Crystal & Symmetry & Case & Theory & Remark & Result \\
\hline
non-crystalline InGaZnO$_{4}$ formed by cooling at 270 kelvin per picosecond & - & O atom (bonded to 1 In, 1 Ga and 2 Zn; 3.85 Å from the defect) at interstitial H (charge -1; as H on metal; nearest metals Zn at 1.7 Å, In at 1.9 Å, Zn at 2.6 Å, Ga at 2.8 Å and Ga at 3.0 Å) & LAK on r2SCAN geometries & such values missed their lab check; a learned potential made the glass; usually not the lowest form at this charge & quadrupole coupling C_Q of ¹⁷O 3.98 MHz \\
inward transport of nitrogen atoms at the (111)-oriented rhodium surface & - & the most weakly bound atom of an adsorbed layer of 5.3 N atoms/nm² (3 per cell), with the others left on the surface, from its most stable site on the surface to that up to 2.15 Å deep & rev-vdW-DF2 + harmonic transition-state theory & not checked against measurements & log10 of the rate constant in s⁻¹ (200 °C) -8.0; log10 of the rate constant in s⁻¹ (300 °C) -4.3; log10 of the rate constant in s⁻¹ (400 °C) -1.8 \\
the (311) twin boundary in MnP-type NiSi & - & - & PBEsol & not checked against measurements & grain boundary energy 1.056 J/m² \\
hydroxylated anatase TiO2(001), with 4.7 terminal OH per nm² & - & N atom (in C4H12N2Ti; bonded to 2 C and Ti) of the adsorbed product of the step O-H* + O-Ti(NMe2)3* → (O)2Ti(NMe2)2* + HNMe2 (earlier: Ti(NMe2)4 binds at O-H and loses NMe2 as HNMe2), coverage 0.78 per nm² & PBEsol ΔSCF on r2SCAN+rVV10 geometries & not checked against measurements; the real surface's full reconstruction is left out; the product may have lower forms & core-level N 1s binding-energy shift (relative to N bonded to 2 C and Ti in gaseous Ti(NMe2)4) 0.35 eV \\
antipolar orthorhombic (Pbca) HfO2 with Ba on 3.12% of the cation sites and compensating vacancies on 1.56% of the O sites & - & clamped to the polar phase's (111) plane at -2% biaxial strain, in its own lowest orientation, one quasi-random Hf31BaO63 cell & LDA & not checked against measurements & energy relative to the polar Pca21 film -30.2 meV per formula unit \\
B4C & Cm & S on C's site, on the 2a site with 6 B neighbours at a mean 1.74 Å & r2SCAN with HSE06 band edges & the host's gap may be too narrow & transition level above valence band (+2/0) 1.88 eV; transition level below conduction band (+2/0) 1.92 eV; transition level above valence band (0/-1) 3.05 eV; transition level below conduction band (0/-1) 0.75 eV; transition level above valence band (-1/-2) 3.33 eV; transition level below conduction band (-1/-2) 0.46 eV \\
Mo(110)-(2×1) with 0.5 ML of O in threefold hollow sites & - & C atom (in C2H5Zn; bonded to 2 H, C and Zn) of reacted ZnEt2 (split into C2H5Zn (on Mo) and C2H5 (on Mo)), coverage 0.89 per nm² & r2SCAN ΔSCF on r2SCAN+rVV10 geometries & not checked against measurements; other products may be lower & core-level C 1s binding-energy shift (relative to C bonded to 2 H, C and Zn in gaseous ZnEt2, after adding the adsorbate-free surface's work function) -1.25 eV; initial-state part of the C 1s shift (relative to C bonded to 2 H, C and Zn in gaseous ZnEt2, after adding the adsorbate-free surface's work function) 0.85 eV; final-state (screening) part of the C 1s shift (relative to C bonded to 2 H, C and Zn in gaseous ZnEt2, after adding the adsorbate-free surface's work function) -2.10 eV \\
non-crystalline Ga$_{2}$O$_{3}$ & - & O atom (bonded to 3 Ga; 2.47 Å from the defect) at an O vacancy (charge +2; the missing O was bonded to 3 Ga; nearest metals Ga at 1.8 Å, Ga at 2.2 Å, Ga at 2.4 Å, Ga at 2.4 Å and Ga at 3.2 Å) & LAK on r2SCAN geometries & such values missed their lab check; a learned potential made the glass; includes a lasting rearrangement of the glass & quadrupole coupling C_Q of ¹⁷O 5.12 MHz \\
gas-phase reaction AlCl2(NHtBu) → AlCl2(NH2) + Me2C=CH2 & - & - & PBE0-D3(BJ) & - & magnitude of the transition state's imaginary frequency 1706 cm-1; C-H distance in the transition state (breaking bond) 1.270 Å; N-C distance in the transition state (breaking bond) 2.251 Å; N-H distance in the transition state (forming bond) 1.501 Å \\
rutile-type TiO$_{2}$ with 1 substitutional Al on the Ti sublattice and 1 interstitial H per 8-formula-unit cell & - & lowest arrangement found, (101) film clamped to the lattice of SnO2, space group P1 & r2SCAN+rVV10 & not checked against measurements; for one orientation of the dopants & strain energy relative to the stress-free cell 117.3 meV per formula unit; mean in-plane stress (positive if tensile) 11.0 GPa; strain imposed on the film's plane through the basal lattice constant (positive if tensile) 3.68 %; strain imposed on the film's plane through lattice constant c (positive if tensile) 8.79 % \\
vacuum-separated HfO$_{2}$ ($\bar{1}$11) slab containing 6 cation layers and constructed from the monoclinic structure (space group P21/c) & - & 2×1 cell, bare & r2SCAN+rVV10 & not checked against measurements & mean bond length in cation layer 1 (counted from the surface, mean of both faces) 2.106 Å; mean bond length in cation layer 2 (counted from the surface, mean of both faces) 2.125 Å; mean bond length in cation layer 3 (counted from the surface, mean of both faces) 2.124 Å \\
the gas-phase dissociative ionization e⁻ + MoO(acac)2 → MoO(acac)⁺ + acac + 2 e⁻ & - & acac: acetylacetonato & r2SCAN-D4//ωB97X-D3(BJ) & not checked against measurements & thermochemical threshold energy at 0 K 10.55 eV \\